DFT results

Task: estimate the SevenNet-0 (machine-learned potential) result for a (110) slab of cubic Cr2FeAl (F-43m, cubic) (8.0 Å slab).
Answer: surface energy 2.17 J/m2

Task: estimate the MGGAC result for a slab model of the (010) surface of SrMg5In6 (~7 Å thick ({110} of the parent tetragonal lattice)).
Answer: electronic density of states near the Fermi level (within about 0.2 eV) 0.528 states/eV per atom

Q: What does PET-OMat-S (machine-learned potential) give for a (110) slab of cubic TiRhCuSn (F-43m, cubic) (4.4 Å slab)?
A: The surface energy is 1.24 J/m2.

Q: What does r²SCAN give for Pb substituting for Zr in rhombohedral LaZrN2 (R-3m, rhombohedral) (1 out of 7)?
A: The lattice constant a is 3.461 Å, the unit-cell parameter c is 17.48 Å, the average distance from the dopant site to its 6 nearest neighbors is 2.611 Å and the lattice volume change on a per-atom basis is 3.310 %.

Task: estimate the mBEEF result for a (11-20) slab of rhombohedral NiCuAl3 (R3m, rhombohedral) (6.9 Å slab) (remark: doubtful).
Answer: electronic density of states near the Fermi level (within about 0.2 eV) 0.444 states/eV per atom

Q: What does HSE06 give for orthorhombic V3CrRh20 (Fmm2, orthorhombic)?
A: The cell volume per atom is 13.2 Å3/atom.

Task: estimate the r²SCAN result for a (010) slab of monoclinic CuCd2InSe4 (Cm, monoclinic) (10.5 Å slab).
Answer: mean distance to the closest neighbouring atom 2.499 Å, film thickness t from the outermost nuclear positions 9.078 Å and min. internuclear distance 2.349 Å

Q: What does SCAN+rVV10 give for a two-dimensional (2D) nanosheet of CuC4N2H4Cl2?
A: The conduction band minimum below the vacuum level is 4.53 eV.